Simulation summary

r2SCAN run on CsCl-type TmIn finished: Tm 5d PDOS at E_F (states/eV/Tm atom) = 0.64, In 5s PDOS at E_F (states/eV/In atom) = 0.064, In 5p PDOS at E_F (states/eV/In atom) = 0.21
r2SCAN run on Ag7Au4Sb (C2/m) finished: Ag 4d PDOS at E_F (states/eV/Ag atom) = 0.043, Au 5d PDOS at E_F (states/eV/Au atom) = 0.070, Sb 5s PDOS at E_F (states/eV/Sb atom) = 0.038, Sb 5p PDOS at E_F (states/eV/Sb atom) = 0.56
r2SCAN run on Ba2Pd4In5 (Fmmm) finished: Ba 5d PDOS at E_F (states/eV/Ba atom) = 0.52, Pd 4d PDOS at E_F (states/eV/Pd atom) = 0.21, In 5s PDOS at E_F (states/eV/In atom) = 0.058, In 5p PDOS at E_F (states/eV/In atom) = 0.56
r2SCAN run on Ti2MnRh3 (Cmmm) finished: Ti 3d PDOS at E_F (states/eV/Ti atom) = 0.65, Mn 3d PDOS at E_F (states/eV/Mn atom) = 0.22, Rh 4d PDOS at E_F (states/eV/Rh atom) = 0.32
r2SCAN run on Sr2NiRh4Sn3 (P-4m2) finished: Sr 4d PDOS at E_F (states/eV/Sr atom) = 0.29, Ni 3d PDOS at E_F (states/eV/Ni atom) = 1.40, Rh 4d PDOS at E_F (states/eV/Rh atom) = 0.47, Sn 5s PDOS at E_F (states/eV/Sn atom) = 0.052, Sn 5p PDOS at E_F (states/eV/Sn atom) = 0.33
r2SCAN run on Ba2RhAuGe (P4/nmm) finished: Ba 5d PDOS at E_F (states/eV/Ba atom) = 0.68, Rh 4d PDOS at E_F (states/eV/Rh atom) = 0.91, Au 5d PDOS at E_F (states/eV/Au atom) = 0.022, Ge 4s PDOS at E_F (states/eV/Ge atom) = 0.032, Ge 4p PDOS at E_F (states/eV/Ge atom) = 0.42
r2SCAN run on CuNiS2 (Pmn21) finished: Cu 3d PDOS at E_F (states/eV/Cu atom) = 0.20, Ni 3d PDOS at E_F (states/eV/Ni atom) = 0.60, S 3p PDOS at E_F (states/eV/S atom) = 0.28
r2SCAN run on Mg2Rh3In2 (R-3m) finished: Rh 4d PDOS at E_F (states/eV/Rh atom) = 0.42, In 5s PDOS at E_F (states/eV/In atom) = 0.059, In 5p PDOS at E_F (states/eV/In atom) = 0.33